First-principles data

| crystal | system | functional | remark | electronic reaction energy [eV] | reaction free energy with each gas at 1 bar (200 °C) [eV] | reaction free energy with each gas at 1 bar (300 °C) [eV] | reaction free energy with each gas at 1 bar (400 °C) [eV] |
|---|---|---|---|---|---|---|---|
| reaction Rh(hfac)(CO)2(g) + 7/8 O2(g) → Rh(s) + 5/4 CF4(g) + 23/4 CO(g) + HF(g) | hfac: hexafluoroacetylacetonate | RPBE//rev-vdW-DF2 | this method missed its lab check, putting depositions too far uphill | -0.32 | -5.25 | -6.18 | -7.10 |
| reaction 1/2 [Cu(Me-amd)]2(g) + 1/8 O2(g) → Cu(s) + 3/4 HMe-amd(g) + 1/4 CH3NC(CH3)NCO(g) | HMe-amd: N,N'-dimethylacetamidine, Me-amd: N,N'-dimethylacetamidinate | r2SCAN+rVV10//rev-vdW-DF2 | this method missed its lab check, putting depositions too far uphill | -0.92 | -1.31 | -1.39 | -1.47 |
| reaction MoCp(CO)2(NO)(g) + 21/4 O2(g) → Mo(s) + 4 CO2(g) + 3 CO(g) + 1/2 N2(g) + 5/2 H2O(g) | - | RPBE//rev-vdW-DF2 | this method missed its lab check, putting depositions too far uphill | -20.25 | -22.78 | -23.30 | -23.82 |
| reaction Ru(PhEt)(chd)(g) + 5/2 CH3OH(g) → Ru(s) + 7 C2H4(g) + 5/2 CO(g) | PhEt: ethylbenzene, chd: 1,3-cyclohexadiene | r2SCAN+rVV10//rev-vdW-DF2 | this method missed its lab check, putting depositions too far uphill | 6.12 | 0.68 | -0.32 | -1.31 |
| the reaction NiCp2(g) + 10 O2(g) → Ni(s) + 10 CO2(g) + 5 H2(g) | - | RPBE//rev-vdW-DF2 | this method missed its lab check, putting depositions too far uphill | -40.98 | -43.41 | -43.80 | -44.22 |
| reaction MoOCl4(g) + 4 SiH2I2(g) → MoSi2(s) + SiCl4(g) + SiI2(g) + H2O(g) + 6 HI(g) | - | optB88-vdW//rev-vdW-DF2 | this method missed its lab check, putting depositions too far uphill | 1.86 | -0.51 | -0.98 | -1.44 |
| the reaction Ti(CH3CH(CH3)O)4(g) + 4 SiH3Cl(g) → TiSi2(s) + 4 CH3C(CH3)O(g) + 2 SiCl2(g) + 8 H2(g) | - | r2SCAN+rVV10//rev-vdW-DF2 | this method missed its lab check, putting depositions too far uphill | 9.15 | 2.26 | 1.03 | -0.21 |
| reaction Pt(acac)2(g) + 3/4 Zn(C2H5)2(g) → Pt(s) + 3/4 Zn(g) + 7/4 Hacac(g) + 15/8 C2H4(g) + 1/2 CO(g) | Hacac: acetylacetone (enol), acac: acetylacetonate | r2SCAN+rVV10//rev-vdW-DF2 | this method missed its lab check, putting depositions too far uphill | 1.33 | -1.11 | -1.58 | -2.03 |
| reaction 1/2 [ScCl3]2(g) + 4 SiH3N(CH3)2(g) → ScSi(s) + 4 CH3NCH2(g) + 3 SiH3Cl(g) + 7/2 H2(g) | - | optB88-vdW//rev-vdW-DF2 | this method missed its lab check, putting depositions too far uphill | 7.25 | 2.77 | 2.00 | 1.23 |
| reaction 2 Ni(CH2CHCH2)2(g) + 3 Al(CH3)3(g) → Ni2Al3(s) + 4 CH3CHCH2(g) + 13/4 C2H4(g) + 5/2 CH4(g) | - | optB88-vdW//rev-vdW-DF2 | this method missed its lab check, putting depositions too far uphill | -4.50 | -6.87 | -7.38 | -7.87 |
| reaction Ir(C2H4)2(acac)(g) + 21/4 O2(g) → Ir(s) + 2 C2H4(g) + 4 CO2(g) + CO(g) + 7/2 H2O(g) | acac: acetylacetonate | RPBE//rev-vdW-DF2 | this method missed its lab check, putting depositions too far uphill | -20.82 | -23.87 | -24.49 | -25.10 |
| the reaction TiF4(g) + 7/3 (CH3)2NNH2(g) → TiN(s) + 7/3 CH3NCH2(g) + 1/6 N2(g) + NH3(g) + 4 HF(g) | - | optB88-vdW//rev-vdW-DF2 | this method missed its lab check, putting depositions too far uphill | 2.38 | -0.84 | -1.43 | -2.02 |